{"formula": "Sc4MnAl3", "sg": "Pmmm", "xc": "r2SCAN", "net spin moment [μB/atom]": 0.00}
{"formula": "Ba4GaSi3", "sg": "Pmm2", "xc": "r2SCAN", "net spin moment [μB/atom]": 0.06}
{"formula": "ScCo₄Al₈", "sg": "I4/mmm", "xc": "r2SCAN", "net spin moment [μB/atom]": 0.00}
{"formula": "Rb₄CuZn₃F₁₂", "sg": "I4/mmm", "xc": "r2SCAN+U", "net spin moment [μB/atom]": 0.05}
{"formula": "CaMn₂B₆", "sg": "Immm", "xc": "r2SCAN", "net spin moment [μB/atom]": 0.00}
{"formula": "LiGd3SiS7", "sg": "P63", "xc": "r2SCAN", "net spin moment [μB/atom]": 0.58}
{"formula": "Co₃Zn₂₂", "sg": "C2/m", "xc": "r2SCAN", "net spin moment [μB/atom]": 0.00}
{"formula": "YbAg₂", "sg": "I4/mmm", "xc": "r2SCAN", "net spin moment [μB/atom]": 0.00}